First-principles data

crystal & symmetry & system & theory & remark & result \\
\hline
reaction Ru(tmm)(CO)3* → Ru(CH2C(CH)CH2)(CO)3* + H* on Al-terminated RuAl(100) precovered with 14.9 Al per nm² & - & 1.61 nm² cell, tmm: trimethylenemethane & optB88-vdW//rev-vdW-DF2 & the same calculation in rev-vdW-DF2 missed its lab check on clean surfaces' barriers; the surface itself rearranges; an adsorbed state may be short-lived; the layer is metastable; a lower path, on which other bonds change too, may exist & activation barrier relative to the adsorbed reactant 2.24 eV \\
dangling bond on a Si atom bonded to three N, with Cl added, near the interface of Si₃N₄ on the polar orientations of Al₀.₂₅Ga₀.₇₅N & - & 1.0 Å into the amorphous Si3N4 from interface 2, the N face, (000-1), of Al0.25Ga0.75N against Si3N4 & r2SCAN & one site in one model; shallow levels aren't counted; a lower structure may be missing & stable charge state for EF from EV to EC in Al₀.₂₅Ga₀.₇₅N 0.00 e \\
gaseous SiCl2(NEtMe) & - & name: dichloro(ethylmethylamido)silicon & binary-encounter-Bethe (BEB) theory on G0W0 levels//ωB97X-D3(BJ) & not checked against measurements & electron-impact ionization rate constant (Maxwellian EEDF, Te = 2 eV) 5.8e-16 m³/s; electron-impact ionization rate constant (Maxwellian EEDF, Te = 3 eV) 4.4e-15 m³/s; electron-impact ionization rate constant (Maxwellian EEDF, Te = 5 eV) 2.9e-14 m³/s; electron-impact ionization rate constant (Maxwellian EEDF, Te = 10 eV) 1.5e-13 m³/s \\
beta-Ga₂O₃ & - & Si incorporated on the Ga sublattice paired with Zn incorporated on the Ga sublattice (SiGa–ZnGa), charge 0, at a 4-fold site of Ga, C1 symmetry, local vibrational mode: the 3rd highest of 4, mainly a stretch of O-Si & PBEsol at r2SCAN's lattice & its lab check passed, but had no case like this; may lie within the host's longitudinal optical band & harmonic wavenumber 834 cm-1 \\
Si dangling bond (backed by three C) with added O near the interface of nitrided SiO2 on the polar faces of 4H-SiC & - & 0.7 Å into the 4H-SiC from interface 1, the Si face, (0001), of 4H-SiC against nitrided SiO2 & HISS & one site in one model; shallow levels aren't counted; a lower structure may be missing; the passivant also bonds to other atoms; a nearby site is lower; a lower state of another sort isn't counted & favoured charge state with the Fermi energy at the 4H-SiC VBM 1 e; thermodynamically stable charge state with the Fermi level at the 4H-SiC CBM -1 e \\
S at the coincidence interface of W(001) with TiN(001) & - & one solute atom per 0.80 nm², matched at 8:9 surface cells, rotated by 45°, TiN strained by -0.2% and -0.2% & r2SCAN & this method missed its lab check; an idealized interface, with no sites tried inside the TiN & free-surface minus interface segregation energy per solute atom (Rice-Wang, negative = embrittling), with the solute on the W fracture surface -2.78 eV; change in work of separation per unit area (solute on the W fracture surface) -0.55 J/m2 \\
Al transport along the Σ9 (221) symmetric [11̄0]-tilt grain boundary in face-centered cubic Rh & - & - & PBEsol & the same calculation in r2SCAN missed its lab check & total activation energy for diffusion along [11̄0] 1.79 eV; total activation energy for diffusion along [114̄] 2.38 eV; activation energy in the easiest direction minus the bulk value -2.02 eV; difference between grain-boundary and bulk activation energies plus segregation energy (lowest-barrier direction) -2.11 eV \\
pristine (101) face of TiO₂ in the anatase structure & - & ordered monolayer of the carboxylic acid C13H23F3O2 (R-COOH → RCOO* + H*, R = 12,12,12-trifluorododecyl, H* on a surface anion), 3.88 molecules per nm², 3 per cell & r2SCAN+rVV10 on rev-vdW-DF2 geometries & not checked against measurements; protons moved, so the layer isn't quite the equation's product & energy change per molecule on reaction of the gas with the uncoated surface (negative if energy is released) -2.41 eV \\
reaction Al(CH3)2Cl* → Al(CH3)2* + Cl* on Al-terminated θ-CuAl2(001) precovered with 8.2 Cl per nm² & - & 1.46 nm² cell & harmonic transition-state theory on rev-vdW-DF2 & this method missed its lab check on clean surfaces' barriers; the surface itself rearranges; the layer rearranges into a higher form than its reference, and a lower one may exist; only an estimate, as no saddle converged; may be too fast, as any rise to the separated fragments isn't counted & log10 kf(200 °C) in s⁻¹ -4.5; log10 kf(300 °C) in s⁻¹ -2.0; log10 kf(400 °C) in s⁻¹ -0.2; log₁₀ of the reaction probability per gas-surface collision at 300 °C, without blocking by the layer -15.4 \\
SrO & Fm3̄m, no. 225 & (110) face, 16.4 Å slab, with a stepped cut in a cell of 5.16 × 7.30 Å, for the O atom 0.07 Å below the outermost atom & r2SCAN & - & net Bader charge -1.55 e; d_min(O-Sr) 2.384 Å \\
reaction Ir(MeCp)(cod)* → Ir(MeCp)* + cod* on Ir(111) precovered with 0.6 (MeCp) per nm² & - & 1.61 nm² cell, cod: 1,5-cyclooctadiene & harmonic transition-state theory on r2SCAN+rVV10//rev-vdW-DF2 & the same calculation in rev-vdW-DF2 missed its lab check on clean surfaces' barriers; DFT didn't follow the whole path; may be too fast, as any rise to the separated fragments isn't counted & log10 kf(200 °C) in s⁻¹ -5.3; log10 kf(300 °C) in s⁻¹ -2.1; log10 kf(400 °C) in s⁻¹ 0.2; log₁₀ of the reaction probability per gas-surface collision at 300 °C, without blocking by the layer -7.0 \\
Ru(CH2CHCHCH2)(PhEt) adsorbed on Ru(0001) precovered with 7.5 CO per nm² & - & 1.59 nm² cell, PhEt: ethylbenzene & r2SCAN+rVV10//rev-vdW-DF2 & the same calculation in rev-vdW-DF2 missed its lab check on clean surfaces; an adsorbate's ring lies on the surface, and has nearly left its metal; an adsorbed state may be short-lived; a bond is so stretched that an adsorbate may be little more than its pieces & ΔΔE_ads vs. clean surface (positive = weaker binding) 1.34 eV \\
hydroxylated α-cristobalite SiO₂(101) (single silanols, 4.9 OH/nm²) & - & band of the O-H stretch of weakly hydrogen-bonded OH bonded to Si (the higher in wavenumber of 2 such; one mode per cell) at the reacting site after the step Zn-O-H* + HfCl4 → Zn-O-HfCl3* + HCl (earlier: ZnMe2 binds at O-H and loses Me as CH4, then H2O replaces the grafted group's Me with OH, releasing CH4), 1.6 nm² cell & r2SCAN+rVV10 & not checked against measurements; the product may have lower forms & infrared intensity I⊥ (per cell, field perpendicular to the surface plane) 5.8 km/mol \\
amorphous In-Zn-O with In:Zn = 1:2 & - & O atom (bonded to 1 In and 3 Zn; 2.92 Å from the defect) at an O vacancy holding two H (charge +2; as one H on metal and a hydroxyl; the missing O was bonded to 2 In and 2 Zn; nearest metals Zn at 1.9 Å, In at 2.4 Å, Zn at 2.7 Å, In at 2.7 Å and Zn at 3.1 Å) & LAK on r2SCAN geometries & such values missed their lab check; a learned potential made the glass; the sign means little, as η is near 1 & ¹⁷O QCC (C_Q) 2.09 MHz \\
Re diffusion along the Σ3 (111)[1-10] symmetric tilt grain boundary in bcc Mo & - & - & r2SCAN & this method missed its lab check & total activation energy for diffusion along [11̄0] 2.47 eV; total activation energy for diffusion along [112̄] 2.48 eV; activation energy in the easiest direction minus the bulk value -2.10 eV; difference between grain-boundary and bulk activation energies plus segregation energy (lowest-barrier direction) -2.57 eV \\
the aqueous cleavage of the Hf-O bond of Hf(OH)3-OY(OH)2(H2O) (a cluster model of doped or mixed HfO2) by H3PO4 & - & 3 further explicit waters, etchant at 1 mol/L, a path on which the metal first binds the new group & B3LYP-D4/C-PCM & this method missed its lab check; the metal has fewer neighbors than in many solids, so may react far more easily than its film; the metal may hold too few waters; ωB97M-V's barriers on metals are below measured ones; forms with a further bridge, which can be much lower, were left out & increase in Gibbs energy at 25 °C across the pair of points setting the barrier in ωB97M-V 47.2 kJ/mol \\
F-terminated diamond(111), one F per top-layer C atom & - & etch step (*C)3CF + HF(g) → (*C)2CF2 + *CH (HF breaking the C-C back bond), 0.88 nm² cell & r2SCAN+rVV10 & charges from the smooth valence density & total Bader charge Q of the gas-derived atoms in the TS structure -0.31 e; net Bader charge on the atoms originating from the gas, with the products adsorbed -0.69 e \\
Mo–O bond cleavage in MoO₂(OH)-OMoO₂OH (a cluster model of MoO₃) by Cl⁻ in aqueous solution & - & 3 further explicit waters, etchant at 1 mol/L, a path on which the metal first binds the new group & PBE0-D3(BJ)/SMD//B3LYP-D4 & this method missed its lab check; the vibrations don't confirm a saddle; the metal has fewer neighbors than in many solids, so may react far more easily than its film; the metal may hold too few waters; ωB97M-V's barriers on metals are below measured ones; forms with a further bridge, which can be much lower, were left out & Gibbs free energy barrier at 25 °C (largest rise from the reactants or any preceding minimum) 24.8 kJ/mol; lg(k/s⁻¹) per bond from Eyring theory at 25 °C and c(etchant) = 1 mol/L 8.4 \\
amorphous In-Zn-O with In:Zn = 5:1 & - & O atom (neighbours In at 2.08 Å (which has 4 O), In at 2.10 Å (5 O), In at 2.17 Å (6 O); 2.49 Å from the defect) at interstitial H (charge -1; as H on metal; nearest metals In at 1.8 Å, In at 1.9 Å, In at 2.1 Å, Zn at 3.1 Å and In at 3.4 Å) & HSE06 on r2SCAN geometries & such values missed their lab check; a learned potential made the glass; the structure isn't a minimum in HSE06; usually not the lowest form at this charge & ¹⁷O QCC (C_Q) 5.68 MHz; quadrupolar asymmetry parameter ηQ 0.39 \\
step SiF₂(NH₂)(N(SiH₃)₂) + H₂O₂ → SiF₂(NH₂)(OOH) + SiH₃(NHSiH₃) in aqueous medium & - & undissociated molecules at 1 mol/L in pure water, no explicit solvent & ωB97M-V/C-PCM//B3LYP-D4 & checked against only a few measurements & reaction free energy at 25 °C -15.1 kJ/mol \\
wurtzite AlN & P63mc & vanadium (V, which isn't a vacancy) on Al's site, net spin 1 μB at charge +1 and 2 μB at charge 0 & r2SCAN & this method missed its lab check & (+/0) defect level above the top of the valence band 2.01 eV; donor ionization energy (+/0) 2.90 eV \\
added carbon atom in amorphous Ta₅₀Si₂₀N₃₀ & - & in one cell, at the highest saddle of the easiest endless path, with nearby atoms Si 1.89, Si 1.90, Ta 2.12, Ta 2.17, Ta 2.34 Å away, without zero-point energy & PBEsol on rescaled r2SCAN geometries & not checked against measurements; a most stable site has a host atom moved to another place, and a lower one may have been missed; for H in metallic glasses such barriers are mostly above the measured ones; a learned potential made the glass & Ea for diffusion 2.60 eV \\
a shorted capacitor of polar (Pca21) HfO2 (111) between Au(111) electrodes & - & 6 cation planes thick, fcc Au strained to fit the film, abrupt single-domain model, polarization counted from cubic fluorite & TASK on r2SCAN+rVV10 geometries & not checked against measurements; the electrode is strained by up to 7.7%; an electrode reconstructed & normal component of the electric field within the film (negative if directed against the polarisation) -4.6 MV/cm \\
reaction Mo((CH3)3CNH)((CH3)3CN)N* + H* → Mo((CH3)3CN)N* + (CH3)3CNH2* on Mo/N-terminated β-Mo2N(001) & - & - & harmonic transition-state theory on RPBE//rev-vdW-DF2 & the program warned about an electronic state; the barrier may be far too high, as the path may not begin at the reactant's lowest pose; only an estimate, as no saddle converged & base-10 logarithm of the per-site reverse rate constant in s⁻¹ at 300 °C and unit coverages 5.9 \\
gas-phase dissociative electron attachment e⁻ + In(NH2)(NHtBu)2 → In(NH2)(NHtBu) + NHtBu⁻ & - & - & B2GP-PLYP-D3(BJ)//ωB97X-D3(BJ) & not checked against measurements & minimum energy thermochemically required for the reaction at 0 K 2.10 eV \\
rearranged form of amorphous Si3N4 with F and NH, after adsorbing 6.9 HF per nm² & - & removal of one surface atom as NH3(g), 1.16 nm² cell & RPBE//r2SCAN+rVV10 & not checked against measurements; a rebuilt layer, which a real surface needn't reach; an upper bound; one patch of a glass that a learned potential made & energy of removal at the most favourable site found, using surface ligands where any are needed 0.20 eV \\
gaseous TeMe(vinyl) & - & name: methyl(vinyl)tellurium & G0W0@ωB97X-D3(BJ)//ωB97X-D3(BJ) & not checked against measurements & negative of the energy of occupied level 8 relative to vacuum, counted from the highest, degenerate levels grouped 15.7 eV; negative of the energy of occupied level 9 relative to vacuum, counted from the highest, degenerate levels grouped 17.9 eV; negative of the energy of occupied level 10 relative to vacuum, counted from the highest, degenerate levels grouped 19.9 eV; negative of the energy of occupied level 11 relative to vacuum, counted from the highest, degenerate levels grouped 23.0 eV; negative of the energy of occupied level 12 relative to vacuum, counted from the highest, degenerate levels grouped 24.4 eV \\
(111) face of bare nickel & - & ordered monolayer of the phosphonic acid C8H19O3P (R-PO(OH)2 → RPO3* + H2, R = octyl), 3.85 molecules per nm², 1 per cell & optB88-vdW on rev-vdW-DF2 geometries & this kind of calculation missed its lab check; such changes were mostly too negative; noisy by about 0.05 eV & change in work function after coating (Δφ) -0.64 eV \\
initially bare Ta(110), after adsorbing 6.5 O per nm² & - & removal of one surface atom as Ta(g), 0.92 nm² cell & RPBE//r2SCAN+rVV10 & not checked against measurements; an upper bound & energy of removal at the most favourable site found, using surface ligands where any are needed 7.78 eV \\
monoclinic ZrO₂ & P2₁/c, no. 14 & Ge incorporated on the Zr sublattice paired with Nb incorporated on the Zr sublattice (GeZr–NbZr), charge +1, atom: Nb with 7 O at 1.92 to 2.32 Å, part of the defect & r2SCAN ΔSCF & such values missed their lab check, which had only other elements & Nb 3d binding energy minus that of niobium substituting for zirconium in charge state +1 -0.23 eV; initial-state Nb 3d binding-energy shift with respect to the Nb_Zr defect with charge +1 -0.25 eV; final-state screening term in ΔEB(Nb 3d) relative to Nb_Zr(q = +1) 0.02 eV \\
amorphous Ga-Zn-O with Ga:Zn = 1:2 & - & O atom (bonded to 4 Zn at 1.89 to 2.10 Å), defect-free, quenched sample 6 & HSE06 on r2SCAN geometries & such values missed their lab check; a learned potential made the glass & ¹⁷O QCC (C_Q) 2.92 MHz \\
the reactant complex of the gas-phase protolysis Hf(NH2)I3 + NH3 → Hf(NH2)2I2 + HI & - & singlet & ωB97X-D3(BJ) & - & entropy relative to the separated reactants at 298 K and 1 bar -168.1 J/(mol K); Hirshfeld charge of the first reactant fragment -0.25 e \\